formula; space group; functional; result; lab value
LiGe2N3; Cmc21; HSE06 with spin-orbit coupling; "offset of the smallest direct gap above the band gap from the HSE06 hybrid functional with spin-orbit interaction 0.00 eV; HSE06 overall share of valence-band-edge spins along a single axis 93 %; valley splitting energy at the top of the valence band with the HSE06 hybrid functional 0.000 meV; proportion of Rashba-type spin texture at the CB edge calculated with HSE06 0.00 %; Rashba character of the spin texture around the valence band maximum in HSE06 75 %"; -
CaScPd2; Fm-3m, cubic; DFT-r2SCAN; magnetization M 0.0 μB/atom; -
Sr3Sc4O9; R3, rhombohedral; r2SCAN+rVV10; compression modulus 137 GPa; -
V5S4; I4/m; DFT-PBEsol; magnetization M 0.0 μB/atom; -
Ti2ReHg; Fm-3m, cubic; r2SCAN+rVV10; compression modulus 186 GPa; -
In2GeTe6; C2/c, monoclinic; DD-RSH-CAM with spin-orbit coupling; calculated band gap 1.3 eV; -
Ni2Zn2Ge; P-3m1, trigonal; DFT-r2SCAN; "spectral bandwidth of optical hyperbolicity 0.00 eV; chroma in the L*a*b* color space 10; lightness L* 75.9; redness (a*) 2; colour coordinate b* 9; smallest principal plasma frequency ħω_p 5.01 eV"; -
Hf2PdSb3(001) slab; P-4m2, tetragonal; DFT-r2SCAN; workfunction 4.8 eV; -
FePd5; Cmmm, orthorhombic; r2SCAN, from the optical spectrum; ωp,intra 5.45 eV; -
Ca6Pt5; Immm, orthorhombic; DFT-r2SCAN; E_form -0.9 eV per atom; -
CdP2; P-3m1; r2SCAN+D4; "density 5.31 g/cc; density of states at the Fermi energy 0.309 per eV per atom"; CdP2 (α, Pna21): density = 4.19 g/cm³ (single crystal, directly measured density)
Zr5As2Te4; R-3m, rhombohedral; DFT-r2SCAN; "modulus of rigidity 27 GPa; Young's modulus 68 GPa"; -
La2Ni4ZnSi3; P-4m2, tetragonal; linear response in r2SCAN; electron-phonon coupling constant λ 0.45; -
Mg4CdTe5; I-4; r2SCAN+rVV10; "density 4.19 g/cc; E_hull (compound itself excluded from the hull) 2 meV per atom; energy of cohesion 3.04 eV per atom"; -
double perovskite Pr2NiMnO6; -; r2SCAN+U; E_form -2.8 eV per atom; -
CsKTiO3; C2/c, monoclinic; DFT-r2SCAN; magnetization M 0.0 μB/atom; -